Calculated properties

- Ag₂AuSbSe₄ (I-4): r²SCAN+rVV10 energy of formation 0.0 eV/atom
- strontium mercury uranium bromide (SrHgUBr₆) (P-31c): r²SCAN+rVV10 energy of formation -1.6 eV/atom
- GdHg (Pm-3m): r2SCAN energy of formation -0.5 eV/atom
- intermetallic PdPtAuSn (I-4m2): r2SCAN energy of formation -0.3 eV/atom
- intermetallic LaRuIn₅ (P4/mmm): r2SCAN energy of formation -0.4 eV/atom
- Cm₂O₂(SO₄) (C2/c): r2SCAN energy of formation -2.8 eV/atom
- lanthanum yttrium cobalt boride (LaYCo₄B₄) (P4/mmm): r2SCAN energy of formation -0.5 eV/atom
- barium plutonium technetium oxide (Ba₂PuTcO₆) (Fm-3m): r2SCAN energy of formation -2.9 eV/atom
- Sr2IrGa7 (P-4m2): r2SCAN energy of formation -0.5 eV/atom
- Ba₃O₂Br (P2₁/m): r²SCAN+rVV10 energy of formation -2.5 eV/atom
- strontium lead selenide (SrPb₄Se₅) (Immm): r²SCAN+rVV10 energy of formation -1.0 eV/atom
- intermetallic Pd₃AgAu₃ (P6₃/m): r2SCAN energy of formation -0.1 eV/atom
- intermetallic KMg₃In₂ (Immm): r2SCAN energy of formation -0.1 eV/atom
- V7(PO4)6 (P-1): r²SCAN+U energy of formation -2.5 eV/atom
- Ni4Rh3 (I4/mmm): r2SCAN energy of formation 0.0 eV/atom
- intermetallic Zr₇Ta (Fm-3m): r2SCAN energy of formation 0.1 eV/atom